Relaxed structures from a DFT study of an extra C atom in amorphous TaN

They can include metastable forms, forms that only their symmetry keeps from distorting, and reference structures, such as a clean host or a free molecule. Many lattices were held, and may come from another functional. Learned potentials proposed many of the starting structures, and made any amorphous part.

A cell of the glass with one added C atom (1 C, 56 N and 56 Ta atoms), relaxed in r2SCAN:
113
Lattice="10.8388 -0.2124 0.128 -0.2173 11.0257 0.0145 0.1401 0.0187 11.3057" pbc="T T T"
N 4.285 10.715 0.248
Ta 9.4 3.474 0.398
N 6.891 7.546 0.422
N 1.541 9.314 0.641
N 7.928 1.929 0.661
Ta 5.778 9.312 0.834
Ta 0.046 11.004 0.851
Ta 0.356 5.74 1.063
N 9.931 7.309 1.074
N 5.394 2.18 1.283
N 5.091 5.034 1.263
Ta 6.815 3.756 1.443
N 2.118 0.805 1.52
Ta 1.155 2.799 1.483
Ta 3.919 3.514 1.689
Ta 3.402 6.511 1.758
Ta 8.169 0.195 1.86
N 2.179 4.825 1.905
Ta 3.146 10.016 1.958
Ta 6.25 6.487 2.245
N 10.344 3.68 2.291
Ta 8.445 8.232 2.293
Ta 0.581 8.366 2.364
N 10.134 0.818 2.477
N 2.631 8.105 2.739
N 0.131 6.367 3.068
Ta 9.063 5.043 3.15
Ta 5.567 1.196 3.253
N 7.025 4.751 3.317
N 7.657 1.683 3.404
Ta 5.858 9.396 3.441
N 3.974 2.67 3.5
N 4.518 6.286 3.501
Ta 2.679 1.051 3.578
N 1.223 2.627 3.57
N 7.879 10 3.702
N 6.926 7.591 3.847
N 4.065 10.405 3.847
Ta 9.834 2.281 3.933
Ta 1.141 4.741 3.893
N 9.885 8.379 3.945
Ta 10.079 10.411 3.911
N 1.275 10.276 3.996
Ta 2.526 8.698 4.71
Ta 7.121 3.167 4.774
N 8.931 6.211 5.006
N 2.014 6.554 5.053
Ta 0.029 7.099 5.054
Ta 8.181 8.426 5.196
Ta 7.718 0.411 5.266
Ta 6.987 5.846 5.288
Ta 3.934 5.889 5.279
N 10.726 0.887 5.391
N 2.682 4.197 5.446
Ta 4.299 2.764 5.501
N 5.5 4.386 5.468
C 5.949 1.456 5.647
Ta 1.27 2.663 5.735
N 2.908 1.133 5.772
N 8.633 2.36 5.848
Ta 4.459 10.711 5.894
N 4.039 8.544 6.026
Ta 1.08 10.794 6.104
Ta 9.558 4.398 6.16
N 1.173 8.667 6.239
N 6.673 9.715 6.262
N 5.429 6.512 6.506
Ta 1.5 5.278 6.854
N 8.937 8.264 7.054
N 10.506 6.085 7.212
Ta 9.829 1.414 7.291
N 7.719 5.048 7.267
Ta 5.656 8.295 7.351
N 4.267 3.074 7.611
N 10.292 10.319 7.574
N 1.187 1.701 7.661
Ta 5.641 4.746 7.664
Ta 2.773 9.076 7.756
Ta 8.214 10.015 7.798
Ta 5.984 1.815 7.882
Ta 10.747 8.161 7.943
Ta 3.272 1.07 7.979
N 9.909 3.429 8.113
Ta 8.103 6.788 8.251
N 1.823 4.516 8.82
N 4.217 8.06 8.868
Ta 8.06 3.753 9.031
N 6.99 8.587 8.996
Ta 0.72 10.948 9.049
N 7.526 1.711 9.239
Ta 10.693 5.296 9.309
Ta 2.784 6.423 9.332
N 2.762 10.504 9.349
Ta 0.566 2.755 9.385
N 4.639 5.328 9.363
Ta 3.526 3.603 9.486
N 4.746 1.602 9.591
N 9.609 7.342 9.658
Ta 5.632 7.081 10.023
Ta 9.118 0.804 10.406
Ta 8.363 8.962 10.489
N 1.209 6.318 10.603
N 10.198 10.03 10.569
Ta 0.474 8.257 10.656
Ta 3.475 9.006 10.661
Ta 3.143 0.939 10.917
N 7.669 4.299 10.946
Ta 6.288 1.193 10.983
N 3.714 6.992 11.143
Ta 8.579 6.129 11.215
N 7.289 10.615 11.214
N 2.96 2.974 11.329
N 10.842 1.805 11.388

A cell of the glass with one added C atom (1 C, 56 N and 56 Ta atoms), relaxed in r2SCAN:
113
Lattice="10.8388 -0.2124 0.128 -0.2173 11.0257 0.0145 0.1401 0.0187 11.3057" pbc="T T T"
N 4.27 10.685 0.23
Ta 9.383 3.445 0.405
N 6.891 7.528 0.395
N 1.506 9.276 0.619
N 7.907 1.906 0.661
Ta 5.761 9.274 0.809
Ta 0.021 10.977 0.848
Ta 0.334 5.724 1.04
N 9.913 7.284 1.052
N 5.328 2.187 1.181
N 5.084 5.049 1.211
Ta 6.784 3.754 1.413
N 2.103 0.765 1.543
Ta 1.136 2.769 1.466
Ta 3.887 3.531 1.646
Ta 3.39 6.514 1.714
Ta 8.142 0.155 1.841
N 2.152 4.825 1.872
Ta 3.123 9.944 1.919
Ta 6.245 6.47 2.216
N 10.34 3.667 2.29
Ta 8.434 8.21 2.284
Ta 0.551 8.347 2.353
N 10.095 0.796 2.476
N 2.58 8.056 2.72
Ta 5.476 1.216 3.058
Ta 9.039 5.012 3.141
N 0.11 6.343 3.057
N 6.998 4.715 3.299
N 7.529 1.614 3.408
N 3.903 2.678 3.41
N 4.499 6.245 3.447
Ta 5.858 9.361 3.417
Ta 2.667 0.977 3.629
N 1.186 2.595 3.559
N 7.866 9.975 3.692
N 6.908 7.553 3.844
C 4.039 10.371 3.763
Ta 9.829 2.254 3.934
Ta 1.128 4.707 3.854
Ta 10.046 10.403 3.92
N 9.873 8.359 3.951
N 1.224 10.234 4.014
Ta 7.088 3.116 4.743
Ta 2.571 8.715 4.671
N 8.928 6.181 4.989
N 2.03 6.532 5.045
Ta 0.039 7.078 5.043
Ta 7.678 0.371 5.239
Ta 3.922 5.788 5.203
Ta 8.168 8.399 5.183
Ta 6.975 5.81 5.268
N 10.721 0.867 5.39
Ta 4.338 2.668 5.406
N 2.7 4.124 5.37
N 5.509 4.329 5.475
Ta 1.298 2.632 5.713
Ta 4.576 10.791 5.747
N 2.92 1.093 5.797
N 8.641 2.339 5.804
N 6.094 1.51 6.037
Ta 9.542 4.375 6.137
N 4.013 8.701 6.095
Ta 1.057 10.776 6.116
N 1.186 8.659 6.216
N 6.657 9.732 6.292
N 5.376 6.519 6.425
Ta 1.518 5.212 6.823
N 8.961 8.215 7.029
N 7.692 5.03 7.238
N 10.546 6.045 7.174
Ta 9.816 1.393 7.257
Ta 5.644 8.263 7.318
N 1.162 1.687 7.648
N 4.262 3.088 7.584
Ta 5.597 4.779 7.649
N 10.279 10.292 7.558
Ta -0.068 8.337 7.795
Ta 2.748 9.103 7.766
Ta 8.23 9.969 7.775
Ta 3.237 1.083 7.976
Ta 5.957 1.897 8.002
N 9.886 3.397 8.093
Ta 8.087 6.762 8.227
N 1.804 4.508 8.794
N 4.212 8.06 8.842
Ta 8.052 3.766 9.02
N 6.984 8.549 8.964
Ta 0.698 10.948 9.04
N 7.523 1.707 9.272
N 4.582 5.333 9.326
Ta 10.675 5.286 9.276
Ta 2.748 6.429 9.296
Ta 0.555 2.743 9.379
N 2.744 10.505 9.351
Ta 3.509 3.576 9.469
N 4.679 1.613 9.63
N 9.592 7.316 9.632
Ta 5.612 7.058 9.987
Ta 9.106 0.78 10.402
Ta 8.351 8.94 10.466
N 1.184 6.3 10.582
Ta 0.452 8.24 10.63
Ta 3.467 8.982 10.632
N 10.18 10.008 10.561
Ta 3.115 0.912 10.932
N 7.68 4.282 10.937
Ta 6.28 1.165 10.967
N 3.69 6.975 11.096
Ta 8.564 6.112 11.201
N 7.277 10.581 11.197
N 2.891 2.956 11.307
N 10.825 1.781 11.387

A cell of the glass after its guest was taken out (56 N and 56 Ta atoms), relaxed in r2SCAN:
112
Lattice="10.8388 -0.2124 0.128 -0.2173 11.0257 0.0145 0.1401 0.0187 11.3057" pbc="T T T"
N 4.294 10.676 0.236
Ta 9.417 3.444 0.404
N 6.953 7.546 0.414
N 1.551 9.279 0.627
N 7.96 1.91 0.656
Ta 5.806 9.296 0.864
Ta 0.052 10.964 0.852
Ta 0.38 5.726 1.039
N 9.996 7.286 1.036
N 5.382 2.189 1.187
N 5.12 5.042 1.236
Ta 6.828 3.748 1.422
N 2.13 0.771 1.512
Ta 1.165 2.744 1.464
Ta 3.928 3.519 1.644
Ta 3.438 6.509 1.731
Ta 8.167 0.152 1.913
N 2.198 4.826 1.878
Ta 3.134 9.971 1.945
Ta 6.298 6.477 2.22
Ta 8.505 8.203 2.219
N 10.396 3.677 2.287
Ta 0.596 8.337 2.372
N 10.171 0.804 2.46
N 2.634 8.046 2.736
Ta 5.463 1.123 3.046
Ta 9.077 4.997 3.146
N 0.128 6.346 3.058
N 7.038 4.725 3.304
N 7.551 1.623 3.352
N 3.979 2.717 3.423
Ta 5.839 9.338 3.449
N 4.567 6.285 3.478
Ta 2.728 1.002 3.583
N 1.245 2.594 3.553
N 7.013 7.627 3.792
N 4.035 10.259 3.825
Ta 9.866 2.229 3.914
Ta 1.151 4.706 3.854
N 9.833 8.375 3.912
Ta 10.085 10.382 3.903
N 1.293 10.205 3.954
Ta 7.113 3.079 4.724
Ta 2.573 8.671 4.702
N 8.953 6.151 4.986
Ta 0.033 7.075 5.042
Ta 7.692 0.327 5.128
N 2.038 6.509 5.052
Ta 3.955 5.774 5.213
Ta 8.17 8.475 5.214
Ta 7.006 5.812 5.262
N 10.742 0.862 5.374
Ta 4.37 2.646 5.412
N 2.734 4.114 5.387
N 5.551 4.316 5.48
Ta 1.329 2.631 5.709
N 2.948 1.077 5.766
N 8.671 2.325 5.784
Ta 4.616 10.785 5.755
N 6.135 1.47 6.077
Ta 9.572 4.366 6.127
N 4.055 8.682 6.08
Ta 1.089 10.774 6.085
N 1.199 8.649 6.225
N 6.67 9.742 6.272
N 5.398 6.505 6.44
Ta 1.518 5.212 6.816
N 8.967 8.234 7.028
Ta 9.843 1.385 7.242
N 7.723 5.027 7.247
N 10.543 6.056 7.194
Ta 5.679 8.262 7.326
N 1.207 1.69 7.641
N 4.294 3.077 7.589
N 10.301 10.31 7.551
Ta 5.637 4.768 7.656
Ta 2.771 9.077 7.772
Ta 8.228 9.987 7.797
Ta 10.758 8.159 7.921
Ta 3.272 1.07 7.97
Ta 5.994 1.881 8.015
N 9.926 3.404 8.085
Ta 8.121 6.766 8.222
N 1.835 4.503 8.79
N 4.25 8.049 8.844
Ta 8.099 3.754 9.024
N 7.006 8.556 8.977
Ta 0.735 10.944 9.023
N 7.582 1.679 9.25
N 4.627 5.333 9.327
Ta 10.708 5.289 9.275
Ta 2.796 6.419 9.305
N 2.785 10.495 9.339
Ta 0.572 2.742 9.361
Ta 3.535 3.576 9.461
N 4.721 1.6 9.636
N 9.631 7.32 9.634
Ta 5.654 7.08 10.02
Ta 9.147 0.783 10.412
Ta 8.395 8.95 10.467
N 1.222 6.303 10.576
Ta 0.511 8.25 10.609
N 10.222 10.017 10.557
Ta 3.493 8.984 10.651
Ta 3.152 0.913 10.913
N 7.708 4.288 10.94
Ta 6.328 1.154 10.982
N 3.725 6.977 11.111
Ta 8.61 6.112 11.199
N 7.327 10.578 11.23
N 2.927 2.952 11.301
N 10.861 1.78 11.373

A cell of the glass after its guest was taken out (56 N and 56 Ta atoms), relaxed in r2SCAN:
112
Lattice="10.8388 -0.2124 0.128 -0.2173 11.0257 0.0145 0.1401 0.0187 11.3057" pbc="T T T"
N 4.256 10.709 0.252
Ta 9.383 3.462 0.398
N 6.863 7.579 0.443
N 1.497 9.288 0.642
N 7.928 1.918 0.655
Ta 5.748 9.352 0.885
Ta 0.017 10.964 0.856
N 5.346 2.25 1.129
Ta 0.328 5.736 1.055
N 9.917 7.317 1.068
N 5.062 5.074 1.226
Ta 6.786 3.796 1.405
N 2.074 0.792 1.505
Ta 1.134 2.755 1.468
Ta 3.876 3.539 1.612
Ta 3.363 6.5 1.725
Ta 8.131 0.163 1.847
N 2.137 4.816 1.865
Ta 3.114 9.982 1.966
Ta 6.226 6.479 2.237
N 10.343 3.662 2.301
Ta 8.423 8.229 2.31
Ta 0.56 8.35 2.379
N 10.094 0.784 2.482
N 2.612 8.078 2.729
Ta 5.513 1.271 2.979
Ta 9.041 5.017 3.15
N 0.106 6.346 3.064
N 7 4.75 3.301
N 7.57 1.618 3.411
N 3.916 2.691 3.366
N 4.49 6.282 3.463
Ta 5.831 9.376 3.527
Ta 2.709 0.95 3.594
N 1.205 2.569 3.556
N 7.843 9.975 3.726
N 6.913 7.58 3.835
Ta 9.827 2.242 3.934
Ta 1.109 4.691 3.857
N 1.258 10.2 3.948
Ta 10.055 10.387 3.919
N 9.872 8.354 3.965
Ta 7.086 3.123 4.718
Ta 2.537 8.658 4.691
N 8.919 6.182 5.006
N 2.018 6.494 5.056
Ta 0.028 7.062 5.053
Ta 3.92 5.779 5.218
Ta 8.176 8.395 5.206
Ta 7.685 0.382 5.266
Ta 6.97 5.812 5.283
N 10.726 0.847 5.382
Ta 4.335 2.662 5.354
N 2.698 4.106 5.361
N 5.507 4.327 5.464
N 2.906 1.096 5.75
Ta 1.296 2.616 5.707
Ta 4.462 10.767 5.689
N 8.632 2.335 5.812
N 6.049 1.451 5.954
N 4.046 8.678 6.037
Ta 9.541 4.364 6.143
Ta 1.083 10.754 6.078
N 1.175 8.637 6.223
N 6.672 9.713 6.264
N 5.369 6.508 6.452
Ta 1.52 5.187 6.823
N 8.962 8.206 7.049
N 10.556 6.03 7.191
Ta 9.826 1.373 7.263
N 7.693 5.032 7.252
Ta 5.649 8.274 7.325
N 1.175 1.679 7.649
N 4.27 3.052 7.551
Ta 5.606 4.751 7.647
N 10.295 10.279 7.561
Ta 2.773 9.072 7.749
Ta -0.065 8.338 7.807
Ta 8.231 9.97 7.774
Ta 3.25 1.053 7.938
Ta 5.967 1.853 7.957
N 9.893 3.389 8.095
Ta 8.079 6.767 8.249
N 1.81 4.504 8.799
N 4.215 8.069 8.862
Ta 8.058 3.753 9.017
N 6.98 8.574 8.979
Ta 0.707 10.936 9.036
N 7.519 1.699 9.258
N 4.598 5.332 9.33
Ta 10.678 5.288 9.296
Ta 2.766 6.422 9.324
N 2.757 10.495 9.333
Ta 0.556 2.736 9.377
Ta 3.526 3.566 9.44
N 4.69 1.603 9.6
N 9.595 7.321 9.648
Ta 5.623 7.09 10.008
Ta 9.112 0.786 10.402
Ta 8.343 8.94 10.488
N 1.191 6.297 10.596
Ta 0.46 8.239 10.629
N 10.18 10.017 10.56
Ta 3.443 9.005 10.664
Ta 3.111 0.924 10.911
N 7.673 4.301 10.932
Ta 6.283 1.16 10.959
N 3.7 6.998 11.122
Ta 8.564 6.133 11.216
N 7.292 10.586 11.205
N 2.866 2.962 11.275
N 10.826 1.782 11.384

A cell of the glass with one added C atom (1 C, 56 N and 56 Ta atoms), relaxed in r2SCAN:
113
Lattice="11.1741 0.145 -0.0161 0.1468 11.2452 0.08 -0.0188 0.0754 10.7747" pbc="T T T"
N 7.511 1.476 0.194
N 2.317 1.974 0.163
N 9.994 3.931 0.156
Ta 3.849 3.578 0.348
Ta 10.345 9.178 0.295
Ta 10.326 6.116 0.376
Ta 1.815 7.991 0.452
Ta 7.632 7.983 0.476
Ta 6.928 4.913 0.628
N 2.975 9.938 0.656
Ta 3.617 0.546 0.941
Ta 5.208 9.498 0.975
Ta 8.025 10.798 1.132
N 9.542 7.668 1.438
N 3.791 5.314 1.62
N 10.598 1.77 1.653
Ta 6.306 2.122 1.655
Ta 1.663 5.103 1.716
N 3.826 8.005 1.713
N 7.842 3.627 1.916
N 5.356 0.135 2.004
N 0.585 9.02 2.03
N 6.731 6.372 2.083
N 7.328 9.191 2.235
Ta 1.621 2.146 2.286
Ta 9.938 3.742 2.305
N 10.813 5.571 2.487
N 2.288 0.3 2.621
N 7.926 0.872 2.747
Ta 2.543 9.474 2.723
Ta 4.124 3.727 2.989
Ta 9.611 9.136 3.013
Ta 0.496 7.202 3.124
Ta 9.821 0.717 3.217
Ta 3.797 6.613 3.268
Ta 6.979 4.708 3.53
Ta 6.922 7.703 3.559
Ta 4.197 0.611 3.746
N 5.845 2.636 3.74
N 0.489 2.934 3.691
N 2.467 4.976 3.781
N 2.224 7.772 4.09
N 5.073 5.139 4.192
N 8.787 4.09 4.353
N 5.081 7.892 4.412
Ta 9.394 6.132 4.462
N 10.709 10.219 4.469
Ta 7.221 1.323 4.585
N 8.605 8.395 4.664
N 3.412 10.264 4.723
Ta 2.336 3.093 5.058
N 6.092 11.188 5.052
N 9.302 1.41 5.154
Ta 10.421 3.26 5.214
N 7.309 6.288 5.153
N 11.222 6.821 5.202
N 3.974 1.74 5.514
Ta 2.108 6.094 5.574
Ta 5.197 3.499 5.668
N 1.203 1.413 5.778
Ta 1.966 9.073 5.764
Ta 4.857 6.37 5.907
Ta 10.283 8.548 5.932
Ta 5.109 9.506 5.933
Ta 10.886 0.207 5.952
N 7.088 2.612 6.231
N 0.85 4.016 6.237
N 3.464 4.546 6.218
Ta 7.808 4.711 6.399
Ta 7.533 8.095 6.502
Ta 2.901 0.255 6.559
Ta 10.797 5.644 6.947
Ta 5.764 0.863 7.062
N 5.862 4.991 7.075
N 0.451 9.544 7.123
N 3.303 9.515 7.242
N 6.795 9.987 7.216
Ta 8.677 1.92 7.335
N 9.589 3.858 7.259
N 5.475 7.777 7.362
N 9.574 11.222 7.512
Ta 0.928 2.355 7.631
N 1.516 6.422 7.605
N 4.961 2.634 7.924
Ta 3.282 7.53 7.913
Ta 4.066 4.463 8.313
N 1.787 0.493 8.422
N 7.229 1.034 8.473
N 4.565 11.25 8.453
Ta 8.964 7.425 8.64
Ta 0.358 7.988 8.562
Ta 6.361 6.235 8.683
N 2.058 3.664 8.797
Ta 8.257 10.233 8.756
Ta 5.621 9.26 8.906
Ta 11.149 11.206 8.863
N 10.66 6.041 9.049
Ta 3.406 1.695 9.079
N 10.803 2.001 9.207
Ta 8.959 4.433 9.156
Ta 3.006 10.135 9.433
Ta 6.531 2.728 9.557
Ta 1.639 5.646 9.579
N 0.919 9.524 9.917
C 5.372 4.78 9.999
N 8.116 6.159 10.193
N 5.736 7.7 10.291
N 9.564 11.059 10.344
Ta 0.791 3.251 10.442
N 6.847 10.013 10.416
N 4.897 1.935 10.664
Ta 9.433 1.906 10.712
Ta 4.152 6.575 10.772

A cell of the glass with one added C atom (1 C, 56 N and 56 Ta atoms), relaxed in r2SCAN:
113
Lattice="10.9836 0.1176 -0.1858 0.1194 11.182 0.0872 -0.1883 0.0863 11.0105" pbc="T T T"
Ta 9.232 3.413 -0.007
N 1.489 9.713 0.23
Ta 7.091 5.577 0.321
N 8.428 10.073 0.344
Ta 4.508 11.006 0.272
N 10.145 1.517 0.611
N 2.205 5.811 0.618
Ta 1.186 0.568 0.681
Ta 4.231 5.072 0.848
N 9.496 6.22 0.812
N 5.648 1.317 0.962
Ta 1.241 4.027 1.176
Ta 8.499 8.066 1.231
Ta 5.351 7.827 1.304
Ta 3.506 2.076 1.444
N 8.087 4.034 1.505
N 10.498 8.805 1.483
Ta 0.499 6.849 1.575
N 5.702 9.772 1.591
Ta 6.274 3.107 1.676
Ta 9.885 10.767 1.657
N 3.009 11.151 1.92
Ta 7.184 11.049 2.109
N 1.477 2.222 2.194
N 7.039 6.916 2.203
Ta 1.529 9.335 2.289
N 4.278 6.507 2.441
N 4.391 3.753 2.471
Ta 10.447 2.201 2.682
Ta 9.396 5.15 2.666
N 0.512 5.09 2.78
N 8.854 0.886 2.87
N 8.2 9.51 3.171
Ta 4.535 10.429 3.204
Ta 5.91 5.44 3.257
N 1.34 7.661 3.459
N 5.944 0.61 3.635
Ta 2.056 0.835 3.747
N 6.566 3.546 3.803
Ta 3.509 7.661 3.905
N 9.268 3.409 3.966
Ta 4.729 2.379 4.09
N 2.584 9.748 4.074
Ta 7.679 1.875 4.197
Ta 8.293 7.646 4.19
N 0.149 1.146 4.633
Ta 1.019 5.976 4.582
N 9.55 6.069 4.628
Ta 9.7 10.766 4.554
N 2.737 2.511 4.7
N 5.124 9.046 4.673
N 3.006 5.763 5.01
N 6.683 6.463 4.984
N 9.813 8.739 5.144
Ta 7.914 4.63 5.209
Ta 0.954 8.818 5.355
Ta 6.623 10.593 5.361
N 0.465 4.307 5.585
Ta 10.279 2.74 5.757
Ta 4.922 5.38 5.934
Ta 3.523 9.948 5.907
Ta 2.341 3.871 6.095
Ta 5.925 7.972 6.262
Ta 3.297 1.411 6.415
N 0.88 6.98 6.417
Ta 0.728 0.113 6.47
N 6.289 3.945 6.735
Ta 10.244 5.589 6.713
N 5.194 11.177 6.687
Ta 8.503 0.693 6.868
Ta 5.966 1.962 6.888
Ta 3.004 7.075 6.855
N 1.274 2.233 7.004
N 8.249 5.516 7.034
Ta 9.261 9.101 7.056
N 4.277 8.64 7.416
N 3.496 4.877 7.476
N 0.431 9.521 7.545
N 9.666 2.114 7.726
N 7.359 8.586 7.685
N 2.69 11.019 7.653
N 5.709 6.356 7.853
Ta 8.12 3.591 7.983
N 9.706 7.25 8.091
N 4.467 2.173 8.381
Ta 0.741 7.677 8.454
Ta 0.243 3.219 8.62
N 0.642 5.31 8.555
Ta 7.613 6.682 8.58
Ta 4.538 10.469 8.588
Ta 5.265 4.499 8.739
N 8.984 10.542 8.658
N 2.731 7.047 8.958
Ta 1.647 10.322 9.284
Ta 2.56 4.967 9.419
Ta 4.768 7.541 9.388
Ta 9.806 1.001 9.609
N 0.834 1.254 9.647
Ta 2.813 1.99 9.578
Ta 7.257 9.54 9.61
N 8.175 4.955 9.731
N 8.013 2.154 9.843
Ta 10.086 5.927 9.807
N 5.994 11.077 9.834
Ta 6.094 1.979 9.911
N 3.594 9.372 10.022
Ta 10.268 9.435 10.322
N 0.27 7.448 10.515
N -0.088 3.962 10.609
C 6.687 7.739 10.577
N 5.666 3.955 10.746
Ta 2.322 7.982 10.845
N 2.849 3.562 10.959
